When ScVAl2Sb2 (F222) is calculated with PET-OMat-S (machine-learned potential), the cell volume per atom is 19.5 A^3/atom.
When Sn2ZrTiO6 (R3m) is calculated with MACE-MPA-0 (machine-learned potential), the cell volume per atom is 14.4 A^3/atom.